1. Ge2 Ta1 Ti2 V1 (space group Immm, no. 71): SG4 mean density of states in a window of roughly ±0.2 eV centred on EF 0.551 states/eV per atom
2. Mo3 Ta4 (space group P6/mmm, no. 191): r2SCAN-L mean density of states in a window of roughly ±0.2 eV centred on EF 0.932 states/eV per atom
3. Hg2 Mn2 Se1 Te3 (space group P3m1, no. 156): DFT-PBEsol mean density of states in a window of roughly ±0.2 eV centred on EF 0.226 states/eV per atom, spin polarisation near the Fermi level -57.82 %, maximum atom-resolved spin moment 4.155 Bohr magnetons
4. Al5 Pt3 Ti1 (space group Imm2, no. 44), +3% uniaxial strain along [100]: LAK mean density of states in a window of roughly ±0.2 eV centred on EF 0.515 states/eV per atom
5. Ga2 Ir3 Zr1 (space group P4/mmm, no. 123), at 5 GPa: DFT-r2SCAN mean density of states in a window of roughly ±0.2 eV centred on EF 0.295 states/eV per atom, Hill-averaged shear modulus GH 100.2 GPa, E_VRH 266.2 GPa, C13 199.6 GPa, C33 406.1 GPa, C44 100.3 GPa
6. Ba2N (space group R-3m): rev-vdW-DF2 mean density of states in a window of roughly ±0.2 eV centred on EF 0.654 states/eV per atom, average electron speed at the Fermi level 2.770 10⁵ m/s
7. C2 Pd1 U2 (space group I4/mmm, no. 139): DFT-HSE06 mean density of states in a window of roughly ±0.2 eV centred on EF 0.303 states/eV per atom, spin polarisation near the Fermi level 73.20 %, maximum atom-resolved spin moment 1.597 Bohr magnetons
8. Ir2CuAl4 (space group R-3m), +1.5% biaxial strain in the (0001) plane: DFT (LDA) mean density of states in a window of roughly ±0.2 eV centred on EF 0.251 states/eV per atom
9. CrRu2MoN4 (space group P3m1): DFT-r2SCAN mean density of states in a window of roughly ±0.2 eV centred on EF 0.683 states/eV per atom
10. O2 Zn1 (space group Fm-3m, no. 225): TASK mean density of states in a window of roughly ±0.2 eV centred on EF 1.145 states/eV per atom, average electron speed at the Fermi level 3.107 10⁵ m/s
11. Fe3 V1 (space group Pm-3m, no. 221): DFT (LDA) (remark: doubtful) mean density of states in a window of roughly ±0.2 eV centred on EF 1.330 states/eV per atom, average electron speed at the Fermi level 2.624 10⁵ m/s, spin polarisation near the Fermi level -25.78 %, maximum atom-resolved spin moment 1.641 Bohr magnetons
12. Co1 Cr3 (space group Pm-3n, no. 223), on the lattice of Cr3Pd: MS-PBEl mean density of states in a window of roughly ±0.2 eV centred on EF 0.980 states/eV per atom, spin polarisation near the Fermi level 23.48 %, maximum atom-resolved spin moment 1.438 Bohr magnetons
13. C2 Ge2 Si3 Zr1 (space group Cm, no. 8), at 1.5 GPa: DFT-r2SCAN mean density of states in a window of roughly ±0.2 eV centred on EF 0.121 states/eV per atom
14. WHfTe4 (space group Cm): r2SCAN-L mean density of states in a window of roughly ±0.2 eV centred on EF 0.665 states/eV per atom
15. S2 Se2 Te2 Zr3 (space group P-3m1, no. 164), -2% biaxial strain in the (0001) plane: HSE06+D3(BJ) mean density of states in a window of roughly ±0.2 eV centred on EF 0.125 states/eV per atom
16. Al3 Mo5 (space group Imm2, no. 44): optB88-vdW mean density of states in a window of roughly ±0.2 eV centred on EF 0.752 states/eV per atom
17. Fe2 Pt2 V1 (space group C2/m, no. 12), -1% uniaxial strain along [010]: DFT-r2SCAN (remark: doubtful) mean density of states in a window of roughly ±0.2 eV centred on EF 0.675 states/eV per atom, spin polarisation near the Fermi level -22.21 %, maximum atom-resolved spin moment 3.000 Bohr magnetons
18. Ag1 Cd4 Cu1 (space group C2/m, no. 12): mBEEF mean density of states in a window of roughly ±0.2 eV centred on EF 0.204 states/eV per atom
19. Ru3Ir2Ni2 (space group R-3m), +2% biaxial strain in the (10-10) plane, other dimensions held: DFT-r2SCAN mean density of states in a window of roughly ±0.2 eV centred on EF 1.284 states/eV per atom, ⟨σ∥⟩ (tension positive) 13.06 GPa
20. Sc2SnSb (space group Cmcm): r2SCAN-L mean density of states in a window of roughly ±0.2 eV centred on EF 0.400 states/eV per atom
21. C2 Y3 (space group R-3m, no. 166), +1.6% biaxial strain in the (11-20) plane: r2SCAN-L mean density of states in a window of roughly ±0.2 eV centred on EF 0.284 states/eV per atom
22. Bi2STeH2 (space group P-3m1): DFT-PBEsol mean density of states in a window of roughly ±0.2 eV centred on EF 0.094 states/eV per atom
23. La3Te4 (space group R-3m): DFT-HSE06 mean density of states in a window of roughly ±0.2 eV centred on EF 0.294 states/eV per atom
24. Co2 Si3 V1 (space group R3m, no. 160), +0.5% uniaxial strain along [0001]: DFT-r2SCAN mean density of states in a window of roughly ±0.2 eV centred on EF 0.398 states/eV per atom